{"compound": "Bi3Ga4As", "space_group": "P-43m, cubic", "method": "r2SCAN+rVV10", "formation enthalpy [eV atom⁻¹]": -0.06}
{"compound": "CrV2Te4", "space_group": "Cm", "method": "r2SCAN, with independent particles", "imaginary part of the film's refractive index at 193 nm": 1.53, "optical constant n of the film at a wavelength of 193 nm": 1.73}
{"compound": "K2Pd2Sn", "space_group": "P-3m1", "method": "the Boltzmann equation for a metal (on r2SCAN's electron-phonon coupling, with PBEsol's spin-orbit correction)", "conduction-electron mean free path at room temperature calculated with r2SCAN plus any correction for spin-orbit interaction [nm]": 7.8, "phonon-limited electrical resistivity at room temperature [μΩ-cm]": 30.94, "r2SCAN resistivity of a square wire of width 8 nm at room temperature, including any spin-orbit correction [μΩ-cm]": 34.7, "Drude momentum relaxation time of electrons at room temperature in r2SCAN, with any spin-orbit coupling correction included [fs]": 9.8, "r2SCAN electrical resistivity anisotropy ratio (max/min, including any SOC correction)": 4.60, "ρ_ph(300 K) along the best-conducting direction (r2SCAN, SOC-corrected where applicable) [μΩ-cm]": 22.87}
{"compound": "zinc-blende BeS", "space_group": "F-43m", "method": "a thermal average over PBEsol's bands (fitted to HSE06's, with spin-orbit coupling)", "HSE06 hole conductivity mass m*_cond [m₀]": 0.770}